| Compound | Case | Method | Result |
|---|---|---|---|
| homogeneous gas-phase protolytic reaction between Ta(CH₃O)₄(NH₂) and NH₃ producing Ta(CH₃O)₃(NH₂)₂ and CH₃OH | - | ωB97X-D3(BJ) | Ta-N distance (new bond in the first product) 2.01 Å; Ta-N Mayer bond order (new bond in the first product) 1.13; Hirshfeld charge on the Ta in the first product 0.80 e; H-O distance (new bond in the second product) 0.96 Å; H-O Mayer bond order (new bond in the second product) 0.98 |
| gas-phase ligand exchange between TaI₅ and Al(N(CH₃)₂)3 to form Ta(N(CH₃)₂)I4 and Al(N(CH₃)₂)2I | - | ωB97X-D3(BJ) | Ta-N distance (new bond in the first product) 1.90 Å; Ta-N Mayer bond order (new bond in the first product) 1.38; Hirshfeld charge on the Ta in the first product 0.45 e; Al-I distance (new bond in the second product) 2.46 Å; Al-I Mayer bond order (new bond in the second product) 1.13; Hirshfeld charge on the Al in the second product 0.52 e |
| second intermediate in the aqueous cleavage of the Ta-N bond of TaO(OH)2-NHTaO(OH)2 (a cluster model of the oxidised surface of a nitride of Ta) by HO2⁻ (keeping its O-O bond) | 3 further explicit waters, etchant at 1 mol/L, a path on which the metal first binds the new group; at this point: with the bond whole and a new group other than water on the metal | B3LYP-D4/C-PCM | Ta-N distance (bond to the leaving group) 2.239 Å |
| gas-phase protolysis TaH3Cp2 + N2H4 → TaH3(NH2NH)Cp + CpH | - | ωB97X-D3(BJ) | Ta-N distance (new bond in the first product) 1.99 Å; Ta-N Mayer bond order (new bond in the first product) 1.47; Hirshfeld charge on the Ta in the first product 0.32 e; H-C distance (new bond in the second product) 1.11 Å; H-C Mayer bond order (new bond in the second product) 0.92 |